First-principles data

Calculations on Ag substituting for Cu in 2H-YCuO2 (space group P63/mmc) (1 in 8) with PBEsol yield a ΔE_sub of 0.52 eV.
With r2SCAN, we obtain for rhodium on the aluminum site in sodalite-type Ca₄Al₆O₁₃ (1 in 12) a ΔE_sub of 8.48 eV.
With HSE06, we obtain for lutetium on the scandium site in tetragonal ScRuGa₅ (space group P4/mmm, no. 123) (1 in 4) a ΔE_sub of 0.02 eV.
With PBEsol, we obtain for F substituting for O (next to 1 Cu and 2 W) in CuGaW2O8 (space group C2/c) (1 in 32) a ΔE_sub of 0.56 eV.
Calculations on chlorine on the selenium site in monoclinic YAgSSe (space group P2₁, no. 4) (1 in 8) with r2SCAN yield a ΔE_sub of 0.56 eV.
With BLYP, we obtain for Au substituting for Cu in NiCuAl2 (space group Fm-3m) (1 in 8) (remark: doubtful: it includes the strain energy of another functional's geometry) a ΔE_sub of 0.37 eV.
Calculations on palladium on the copper site (site 6 of 6) in monoclinic Cu₁₁Sb₃ (space group Pm, no. 6) (1 in 22) with PET-OMat-S (machine-learned potential) yield a ΔE_sub of -0.74 eV.
With PBEsol, we obtain for Au substituting for Ag in NiAgCu2In2 (space group P3m1) (1 in 6) a ΔE_sub of -0.33 eV.
Calculations on cerium on the hafnium site in tetragonal HfO₂ (space group P4₂/nmc, no. 137) (1 in 8) with HSE06 (remark: doubtful: two programs disagree under PBEsol) yield a ΔE_sub of 0.31 eV.
Calculations on antimony on the silicon site (site 1 of 2) in tetragonal MoSi₇C₈ (space group I4̄m2, no. 119) (1 in 14) with PBEsol yield a ΔE_sub of 3.48 eV.
Calculations on antimony on the titanium site (3-fold site) in Ti₃AlC₂ MAX phase (1 in 24) with PET-OMat-S (machine-learned potential) yield a ΔE_sub of 4.32 eV.
With r2SCAN, we obtain for cobalt on the copper site (6-fold site) in rhombohedral Cu₄GaP₁₀ (space group R3m, no. 160) (1 in 8) a ΔE_sub of 0.12 eV.
With r2SCAN-L, we obtain for hafnium on the zirconium site (3-fold site) in Zr₃AlC₂ MAX phase (1 in 24) (remark: doubtful: it includes the strain energy of another functional's geometry) a ΔE_sub of -0.08 eV.
Calculations on cadmium on the gallium site (site 3 of 3) in monoclinic Ga₃AlAs₄ (space group P2₁, no. 4) (1 in 12) with r2SCAN yield a ΔE_sub of 0.76 eV.
With AM05, we obtain for sulfur on the oxygen site in orthorhombic ScOF (space group Pnma, no. 62) (1 in 16) (remark: doubtful: it includes the strain energy of another functional's geometry) a ΔE_sub of 4.71 eV.
Calculations on Ni substituting for Pd in TiPd2 (space group I4/mmm) (1 in 18) with PBEsol yield a ΔE_sub of 0.41 eV.
Calculations on antimony on the selenium site in trigonal Th₂N₂Se (space group P3̄m1, no. 164) (1 in 6) with r2SCAN yield a ΔE_sub of 3.68 eV.
With r2SCAN, we obtain for lead on the silver site in triclinic Mg₁₃Ag₂ (space group P1̄, no. 2) (1 in 6) a ΔE_sub of 0.37 eV.
Calculations on phosphorus on the nitrogen site in tetragonal CrNbCN (space group P4/mmm, no. 123) (1 in 8) with r2SCAN+rVV10 yield a ΔE_sub of 2.68 eV.
Calculations on silver on the lithium site in orthorhombic LiIrSn₄ (space group Fmmm, no. 69) (1 in 4) with PET-OMAD-S (machine-learned potential) yield a ΔE_sub of 1.17 eV.
With r2SCAN+rVV10, we obtain for iron on the iridium site (site 2 of 2) in hexagonal TiCrIr₆ (space group P6̄m2, no. 187) (1 in 18) a ΔE_sub of 0.54 eV.
With r2SCAN, we obtain for lead on the magnesium site in tetragonal Mg₄IrCu (space group I422, no. 97) (1 in 32) a ΔE_sub of 0.54 eV.
Calculations on Rb substituting for Ba in BaPt2In (space group P63/mmc) (1 in 8) with PET-OMAD-S (machine-learned potential) yield a ΔE_sub of 1.69 eV.
Calculations on P substituting for Se in Zr2S3Se (space group C2/m) (1 in 6) with r2SCAN+D3(BJ) yield a ΔE_sub of 2.54 eV.
With r2SCAN, we obtain for oxygen on the chlorine site (site 1 of 2) in monoclinic Rb₂VF₂Cl₄ (space group C2/m, no. 12) (1 in 16) a ΔE_sub of -0.36 eV.
With r2SCAN+D3(BJ), we obtain for cerium on the tantalum site in orthorhombic Ta₂O₅ (space group Cmmm, no. 65) (1 in 12) (remark: doubtful: it includes the strain energy of another functional's geometry) a ΔE_sub of 2.25 eV.
Calculations on tin on the aluminum site (next to 4 P) in monoclinic Ga₃Al₂P₄Sb (space group Cm, no. 8) (1 in 6) with r2SCAN yield a ΔE_sub of 2.37 eV.
With r2SCAN, we obtain for phosphorus on the carbon site in cubic TiNb₃CN₃ (space group Pm3̄m, no. 221) (1 in 4) a ΔE_sub of 2.13 eV.
Calculations on cadmium on the gold site in rhombohedral Ag₃AuSe₂ (space group R32, no. 155) (1 in 4) with PBEsol yield a ΔE_sub of 0.21 eV.
Calculations on sulfur on the selenium site (site 1 of 4) in triclinic ZrSn₃Se₈ (space group P1̄, no. 2) (1 in 16) with MS-PBEl (remark: doubtful: it includes the strain energy of another functional's geometry) yield a ΔE_sub of -0.12 eV.
Calculations on bismuth on the platinum site (next to 6 Te) in monoclinic Pt₂Te₃ (space group C2/m, no. 12) (1 in 12) with PBEsol yield a ΔE_sub of 1.86 eV.
With PET-OMAD-S (machine-learned potential), we obtain for La substituting for Sc in LuScO3 (space group P63/mmc) (1 in 6) a ΔE_sub of 3.13 eV.